Q: What does DFT (LDA) give for Cl substituting for Se in a sheet of WNbS₃Se (25% Cl-doped) (remark: doubtful)?
A: The work function Φ is 6.0 eV.

Q: What does PBE+D3(BJ) give for a 2D sheet of ReMoS₄ (No. 12) (1 layer thick)?
A: The work function Φ is 4.5 eV.

Q: What does DFT-PBEsol give for WNb(010) surface (No. 65) (t_film = 15.9 Å)?
A: The work function Φ is 4.9 eV.

Q: What does DFT (LDA) give for VTa₅C₆(100) surface (No. 12) (t_film = 13.2 Å)?
A: The work function Φ is 3.9 eV.

Q: What does DFT-PBE give for V₂Ti₂HfN₅(001) surface (No. 71) (t_film = 15.0 Å)?
A: The work function Φ is 2.8 eV.

Task: estimate the DFT-PBEsol result for PtZrGe₂(010) surface (No. 31) (t_film = 12.4 Å).
Answer: work function Φ 3.8 eV

Task: estimate the DFT-PBE result for the (110) surface of RhPt (P4/mmm) (7.7 Å film).
Answer: work function Φ 5.4 eV

Experiment gives Na (phase not stated) a work function of 2.75 eV (polycrystal or average over low-index faces).
Task: estimate the PBEsol+D3(BJ) result for hcp Na(0001) surface (t_film = 9.3 Å).
Answer: work function Φ 3.0 eV